When a two-dimensional crystal of Mo5 S7 Se1 Te2 (Cm, No. 8) (number of layers: 2) is calculated with rev-vdW-DF2 (remark: doubtful), the ionization potential is 5.27 eV.
We ran r2SCAN+D3(BJ) on a sheet of RhGaSe3 (P21/m) (1 layer) and found that its ionization potential is 5.78 eV.
We ran TPSS on ordered MgS₀.₅Se₀.₅(100) surface (Pmmn, No. 59) (3.8 Å thick film) and found that its ionization potential is 5.43 eV.
When a two-dimensional crystal of Br3 In1 (C2/m, No. 12) (number of layers: 1) is calculated with HSE06+D3, the ionization potential is 8.15 eV.
We ran DFT-r2SCAN on I3 Rb1(010) surface (Pnma, No. 62) (13.1 Å thick film) and found that its ionization potential is 6.10 eV.
When F6 Pd1 Rb2(111) surface (Fm3̄m, No. 225) (19.8 Å thick film) is calculated with DFT-r2SCAN, the ionization potential is 7.40 eV.
When Pb5 S2 Se1 Te2(010) surface (Imm2, No. 44) (9.3 Å thick film) is calculated with revTPSS, the ionization potential is 4.56 eV.
When the (100) surface of FrLiZnPo2 (I-4m2) (9.1 Å film) is calculated with DFT-r2SCAN, the ionization potential is 4.29 eV.
When a (112̄0) thin film of F6 Rb1 Ru1 (approximately 8 Å thick, with Br on the outermost F sites) is calculated with DFT-PBEsol, the ionization potential is 6.59 eV.
We ran DFT-HSE06 on the (001) surface plane of roterbärite (CuPdBiSe₃) (13.3 Å thick film) and found that its ionization potential is 5.59 eV.
When ordered Cd₀.₄Zn₀.₆S(100) surface (C2, No. 5) (13.2 Å thick film) is calculated with DFT-PBEsol, the ionization potential is 5.69 eV.
When a two-dimensional crystal of F1 Ga1 Se1 (Pnnm, No. 58) (number of layers: 2) is calculated with PBEsol+D3(BJ), the ionization potential is 7.68 eV.
When Al1 O4 V1(110) surface (Cmcm, No. 63) (4.5 Å thick film) is calculated with DFT-r2SCAN, the ionization potential is 8.57 eV.
When the (11-20) surface of K6O2Se (P-31m) (3.4 Å film) is calculated with r2SCAN+D3(BJ)-ATM, the ionization potential is 2.44 eV.
When a two-dimensional crystal of Bi1 In1 Te3 (P2₁/m, No. 11) (number of layers: 2) is calculated with PBEsol+D3, the ionization potential is 4.86 eV.
We ran rVV10 on a sheet of CaSn2S5 (Pmmn) (2 layers) and found that its ionization potential is 6.40 eV.
We ran DFT-r2SCAN on Br4 Ca1 Tl2(100) surface (C2/m, No. 12) (18.3 Å thick film) and found that its ionization potential is 6.46 eV.
When Ga1 Se2 Tl1(100) surface (I4/mcm, No. 140) (8.0 Å thick film) is calculated with DFT-r2SCAN, the ionization potential is 6.10 eV.
We ran DFT-HSE06 on the (010) surface of Ba3SiI2 (Fddd) (6.9 Å film) and found that its ionization potential is 2.75 eV.
We ran DFT-PBEsol on ordered MgSe₀.₅Te₀.₅(112̄0) surface (P3m1, No. 156) (11.0 Å thick film) and found that its ionization potential is 5.87 eV.
We ran HSE12s on Ba2 Si1(001) surface (Pnma, No. 62) (14.9 Å thick film) and found that its ionization potential is 2.06 eV.
We ran DFT (LDA) on a two-dimensional crystal of Se6 Ti1 Zr2 (P3̄1m, No. 162) (number of layers: 2) and found that its ionization potential is 5.58 eV.
We ran vdW-DF3-opt1 on a two-dimensional crystal of Ga6 In2 S1 Se7 (Cm, No. 8) (number of layers: 2) (remark: doubtful) and found that its ionization potential is 5.70 eV.
When Cd1 O1(101̄0) surface (P6₃/m, No. 176) (19.7 Å thick film) is calculated with TM, the ionization potential is 5.04 eV.
When F1 In1 O3 Se1(001) surface (P1̄, No. 2) (6.5 Å thick film) is calculated with DFT-r2SCAN, the ionization potential is 7.21 eV.
When a two-dimensional crystal of 2H-VSe₂ (number of layers: 1) is calculated with HSE03 (remark: doubtful: this k-mesh is coarse for a metal), the ionization potential is 6.17 eV.
When Cs1 F1 S2 Th1(010) surface (P2₁/m, No. 11) (4.2 Å thick film) is calculated with v2-sregTM, the ionization potential is 4.92 eV.
We ran DFT-PBEsol on a two-dimensional crystal of At1 Ca1 F1 and found that its ionization potential is 5.72 eV.
When As1 F6 K1(112̄0) surface (R3̄m, No. 166) (7.5 Å thick film) is calculated with WC, the ionization potential is 9.50 eV.
When F6 Li1 V1(100) surface (C2/m, No. 12) (11.3 Å thick film) is calculated with HISS, the ionization potential is 12.32 eV.
We ran DFT-HSE06 on F6 Fr1 Rh1(112̄0) surface (R3̄, No. 148) (12.0 Å thick film) (remark: doubtful: the cell isn't fully relaxed) and found that its ionization potential is 9.00 eV.
We ran vdW-DF2 on Ir2 S3(010) surface (Pbcn, No. 60) (12.0 Å thick film) and found that its ionization potential is 5.35 eV.